DFT results

Formula & Symmetry & System & Functional & Remark & Result & expt. \\
\hline
Ba₂CaMgN₈ & No. 5 & - & PET-OMat-S (machine-learned potential) & - & volume 16.6 Å³/atom & - \\
Mo2S2SeTe & - & sheet & DFT (LDA) & doubtful & electron affinity 3.84 eV & - \\
RuIr₈ & No. 139 & - & HISS & - & calculated band gap 0.00 eV & - \\
VOF₂ (vanadyl difluoride) & No. 14 & - & r²SCAN0 & - & calculated gap between filled and empty levels 4.440 eV; largest spin moment on one atom 0.835 μB & - \\
In₈GaBi₂ & No. 71 & (001) surface, 8.1 Å slab & DFT-PBEsol & - & work function 4.15 eV & - \\
AgCu & No. 99 & Li(Ag) defect (site 2 of 5), 1 in every 20 substituted & DFT-r2SCAN & - & density of states within about 0.4 eV of the Fermi level 0.274 states/eV per atom & - \\
Y3RhPd2In2Sn & Cm & neutral Y vacancy (site 2 of 2), 27-atom cell & r²SCAN+SOC & - & density of states within about 0.4 eV of the Fermi level 0.619 states/eV per atom & - \\
LuCoH₃ & No. 63 & - & PBEsol+DMFT & - & largest lasting moment of a d shell in the paramagnet 0.243 μB; largest instantaneous moment of a d shell 1.351 μB; mass enhancement of the quasiparticles 1.460 & - \\
TiNb₃ & No. 225 & - & HSE03 & - & density of states within about 0.4 eV of the Fermi level 1.467 states/eV per atom & - \\
In₄GaAsSb₄ & No. 119 & (100) surface, 6.7 Å slab & DFT-r2SCAN & - & surface energy 0.51 J/m2 & - \\
ordered ScAs₀.₅Sb₀.₅ & No. 166 & Sn(Sb) defect, 1 in every 7 substituted & DFT (LDA) & doubtful: it includes the strain energy of another functional's geometry & substitution energy 1.10 eV & - \\
IrPt₂CuAl₈ & No. 21 & neutral Vac(Pt) defect (next to 8 Al and 2 Cu), 36-site supercell, all Δμ = 0 relative to the elemental phases & r²SCAN-L & doubtful: it includes the strain energy of another functional's geometry & formation energy 2.55 eV & - \\
Lu₂O₂Se (lutetium oxyselenide) & No. 194 & (112̄0) surface, 7.4 Å slab & MACE-MPA-0 (machine-learned potential) & - & surface energy 1.13 J/m2 & - \\
Cu₂HgSiS₄ & No. 31 & Fe(Hg) defect, 1 in every 4 substituted & DFT-HSE06 & - & calculated widest gap near the Fermi level 1.879 eV; calculated gap between filled and empty levels 1.879 eV; net spin moment of the cell 4 μB; largest spin moment on one atom 3.554 μB & - \\
CsCl-type caesium auride & No. 221 & - & DFT-HSE06 & - & calculated widest gap near the Fermi level 1.160 eV; calculated gap between filled and empty levels 1.160 eV & optical gap 2.5 eV (strong excitonic absorption threshold, weaker absorption at lower energies, optical absorption) \\
PtPd₃ & No. 187 & (112̄0) surface, 5.5 Å slab & optB88-vdW & - & work function 5.31 eV & - \\
MgZnSSe & No. 8 & Cu(Zn) defect (site 1 of 3), 1 in every 9 substituted & MS0 & - & net spin moment of the cell 1 μB; largest spin moment on one atom 0.456 μB & - \\
CaPdAs₂ & No. 63 & (001) surface, 6.9 Å slab & PET-OMat-S (machine-learned potential) & - & surface energy 0.51 J/m2 & - \\
Y₇LuC₃N & No. 160 & - & DFT-PBEsol & - & formation energy -0.56 eV/atom & - \\
Hf₄MnRh₃ & No. 123 & (110) surface, 4.5 Å slab & HISS & - & calculated band gap 0.00 eV & - \\
ordered HfS₁.₅Te₀.₅ & - & Sb(Te) defect in a sheet, 1 in every 6 substituted & DFT-PBEsol & - & calculated widest gap near the Fermi level 0.277 eV; calculated gap between filled and empty levels 0.000 eV & - \\
B₇P₄AsSb₂ & No. 8 & neutral Vac(P) defect (site 2 of 4), 28-atom host supercell & GFN1-xTB (tight binding) & - & calculated gap between filled and empty levels 0.000 eV & - \\
Ca₂TeCl₂ & No. 164 & Br(Te) defect, 1 in every 6 substituted & DFT-PBEsol & - & largest spin moment on one atom 0.042 μB & - \\
ordered Cd₀.₅Zn₀.₅S & - & (110)-cut slab, ~10 Å thick ({21-30} of the parent hexagonal lattice), outermost S replaced by O & DFT-HSE06 & - & electron affinity 3.70 eV & - \\